Simulation summary

HSE06 gives a Pd-for-Ti substitution (5-fold site) in titanium(IV) oxide-B (substitution level 1/12) (remark: doubtful: the result may have an error that comes from the set-up or the analysis) a mean dopant–neighbour distance over the 5 closest atoms of 1.957 Å.
r²SCAN gives a N-for-O substitution in burnt lime [#194] (substitution level 1/16) a mean dopant–neighbour distance over the 5 closest atoms of 2.382 Å and a ΔV_atom/V_atom of 0.794 %.
r²SCAN predicts that a Hf-for-Y substitution (5-fold site) in Y4C5 [#55] (substitution level 1/16) (remark: doubtful: the cells may differ in a second way, such as a distortion that only some of them made, so their differences needn't come from the stated change) has a mean dopant–neighbour distance over the 5 closest atoms of 2.335 Å.
r²SCAN gives an As-for-Sn substitution (5-fold site) in Ba3Au8Sn3 [#2] (substitution level 1/6) (remark: doubtful: the result may have an error that comes from the set-up or the analysis) a mean dopant–neighbour distance over the 5 closest atoms of 2.846 Å.
r²SCAN gives a P-for-C substitution (next to 5 Nb) in TiNbCN [#187] (with 16.7% phosphorus) a mean dopant–neighbour distance over the 5 closest atoms of 2.621 Å and a ΔV_atom/V_atom of 3.099 %.
PBEsol predicts that Ge substituting for Bi in Bi6O8S [R-3] (8.33% Ge) has a mean dopant–neighbour distance over the 5 closest atoms of 2.206 Å and a ΔV_atom/V_atom of 0.691 %.
PBEsol gives a Na-for-vanadium substitution in alpha-divanadium pentoxide (substitution level 1/8) a mean dopant–neighbour distance over the 5 closest atoms of 2.399 Å and a ΔV_atom/V_atom of 26.35 %.
r²SCAN gives an Ir-for-Rh substitution in Sr2Rh2Ga3 [#12] (substitution level 1/8) a mean dopant–neighbour distance over the 5 closest atoms of 2.564 Å and a ΔV_atom/V_atom of 0.140 %.
r²SCAN predicts that a Cl-for-Te substitution (site 3 of 4) in CsTe4 [#14] (substitution level 1/32) (remark: doubtful: the result may have an error that comes from the set-up or the analysis) has a mean dopant–neighbour distance over the 5 closest atoms of 3.418 Å.
HSE06 predicts that Hg substituting for Tl in Tl3TaS3Se [R3m] (1 in 12) (remark: doubtful: the result may have an error that comes from the set-up or the analysis) has a mean dopant–neighbour distance over the 5 closest atoms of 3.184 Å.
r²SCAN gives an In-for-Zn substitution (site 3 of 3) in Zn3Mo2O9 [#11] (substitution level 1/6) a mean dopant–neighbour distance over the 5 closest atoms of 2.129 Å and a ΔV_atom/V_atom of 2.883 %.
PBEsol predicts that a Zn-for-Mg substitution (5-fold site) in Mg5Si3 [#140] (substitution level 1/40) (remark: doubtful: the result may have an error that comes from the set-up or the analysis) has a mean dopant–neighbour distance over the 5 closest atoms of 2.732 Å.
r²SCAN predicts that Ag substituting for Nb (site 2 of 2) in monoclinic Nb6C5 [C2/m] (1 in 18) (remark: doubtful: a label or description may not fit the structure that was computed) has a mean dopant–neighbour distance over the 5 closest atoms of 2.508 Å.
r²SCAN predicts that a P-for-Te substitution in ZrInTe [#129] (substitution level 1/8) (remark: doubtful: the result may have an error that comes from the set-up or the analysis) has a mean dopant–neighbour distance over the 5 closest atoms of 2.825 Å.